First-principles data

- L21 Ru₂HfSn: r²SCAN Drude plasma frequency 0.70 eV, square root of the mean-square Fermi velocity 3.12 ×10⁵ m/s, ρ·λ 404 ×10⁻¹⁶ Ω m²
- MgTl₂Po₂ (Ibam): r2SCAN+rVV10 average QTAIM charge of Mg 1.55 e, average QTAIM charge of Tl 0.36 e, average QTAIM charge of Po -1.14 e
- TlMgPuO₆ (P4₂nm): r²SCAN size of the spin moment per plutonium atom with spin-orbit interaction included 1.09 μ_B
- MnPt₂Ag (P4/mmm): r²SCAN N(EF) including spin-orbit coupling 0.41 per eV per atom
- TiMnSi (P-62m): r²SCAN Vzz at the Ti nucleus -0.83 ×10²¹ V/m², ηQ(Ti) 0.33, Ti NQCC (absolute value) 4.98 MHz, position of the highest-frequency peak in the titanium NQR spectrum 1.05 MHz, Vzz at the Mn nucleus 1.80 ×10²¹ V/m², ηQ(Mn) 0.25
- RbGdSeS (R3m): r2SCAN+rVV10 first-neighbor distance r(Gd–S) 2.80 Å, first-neighbor distance r(Gd–Se) 2.90 Å, first-neighbor distance r(Rb–S) 3.34 Å
- LaIrSbO₆ (P312): r²SCAN volume magnetization μ0M 0.093 T
- CaLaCu₂ (Amm2): r²SCAN Ca-3d N(EF) per eV per Ca atom 0.48, La-5d N(EF) per eV per La atom 1.50, La-4f N(EF) per eV per La atom 0.13, Cu-3d N(EF) per eV per Cu atom 0.076
- Sr₄Pt₉Al₁₃ (P6̄m2): r²SCAN real part of the relative permittivity at 633 nm -9.2, imaginary part of the dielectric constant at a wavelength of 633 nm 15
- Zr₆InGa (P4/mmm): r²SCAN Ga NQCC (absolute value) 1.99 MHz, position of the highest-frequency peak in the gallium NQR spectrum 0.996 MHz
- CaRu₂Zn₂B (P4/mmm): r²SCAN bare intraband plasma frequency ħω_p 3.21 eV, minimum unscreened plasma energy over polarizations 3.00 eV, position of the lowest plasmon resonance 5.29 eV, solar absorptance of an opaque sample 50 %, daylight transmittance of a 10 nm film 34 %, hyperbolic bandwidth 0.00 eV
- LaRuIrSi2 (I-4m2): r²SCAN optical absorption per unit volume of a small spherical particle in water between 400 and 700 nm 15 μm²/μm³, optical absorption per unit volume of a small spherical particle in water between 700 and 1350 nm 7.9 μm²/μm³
- CsV₂OS₂ (P4/mmm): r²SCAN E_f -1.78 eV atom⁻¹
- PrPO4 (P21/c): r²SCAN average electron effective mass 1.70 m_e
- alpha-tin(II) pyrophosphate: r²SCAN average QTAIM charge of Sn 1.54 e, average QTAIM charge of P 3.90 e, average QTAIM charge of O -1.55 e
- Ra₂BiScO₆ (Fm3̄m): r2SCAN + spin-orbit coupling r2SCAN band gap with spin-orbit coupling 2.18 eV
- KFePuS₃ (P2₁/m): r2SCAN+rVV10 3p-projected electron count per K site in the occupied bands 6.0, occupied K 3p band centre relative to the VBM -14.26 eV, 3d-projected electron count per Fe site in the occupied bands 6.4, occupied Fe 3d band centre relative to the VBM -3.49 eV, 6d-projected electron count per Pu site in the occupied bands 2.1, 5f-projected electron count per Pu site in the occupied bands 5.3
- Ba₄GaNbO₈ (P2₁/c): r²SCAN average electron effective mass 1.80 m_e
- CuP4S3I (Cmce): r2SCAN+rVV10 splitting of the top two valence bands 0.04 eV
- SrLa₃Ir (Imma): r²SCAN N(EF) including spin-orbit coupling 1.10 per eV per atom
- Ca₃Pd₇Ga₄ (C2/m): r²SCAN Ca-3d N(EF) per eV per Ca atom 0.18, Pd-4d N(EF) per eV per Pd atom 0.14, Ga-4s N(EF) per eV per Ga atom 0.047, Ga-4p N(EF) per eV per Ga atom 0.38
- MnPaGe2O8 (I-4m2): HSE06 calculated Eg (direct) 1.01 eV
- Mn₂FeNbO₆ (R3): HSE06 calculated VBM–CBM gap 2.76 eV
- MgZrCoRh (F4̄3m): r²SCAN first-neighbor distance r(Mg–Co) 2.73 Å, first-neighbor distance r(Mg–Rh) 2.73 Å, first-neighbor distance r(Zr–Co) 2.73 Å